| Compound | System | Theory | Remark | Energy relative to 0.5 perovskite CaTiO3 + 0.5 perovskite NaNbO3 [meV per formula unit] |
|---|---|---|---|---|
| 8-formula-unit CaTiO3 perovskite supercell with 4 Na substituted for Ca and 4 Nb for Ti | one special quasirandom structure, stress-free | DFT-PBEsol | not checked against measurements; the perovskite cell's tilts and polarity may come from its cation order | 46.7 |